Computed values

4H-silicon carbide, Ti at an interstitial site (Ti_i), 4H polytype, charge +2, spin 1, about C3v symmetry, nucleus: C with 4 Si at 1.85 to 1.89 Å, 3.96 Å from the atom with the most spin, mean of 3 alike
functional: DFT-HSE06
¹³C Fermi contact term a: 7.46 MHz
axial component b of the carbon-13 hyperfine tensor (A∥ = a + 2b): 0.71 MHz
spin-up minus spin-down electron count in the atom's Voronoi cell: 0.011 electrons
atomic s spin population ρs (PAW sphere): 0.002 electrons
p-projected spin magnetization within the atom's PAW sphere: 0.006 electrons